r²SCAN gives Mo₂AlN (P6₃/mmc) (ε_biax = -1% in the (112̄0) plane) a N(E) within ~0.2 eV of E_F of 0.629 states/eV per atom, an energy relative to the unstrained structure of 1.209 meV atom⁻¹ and an average in-plane normal stress (+ tensile, − compressive) of -2.264 GPa.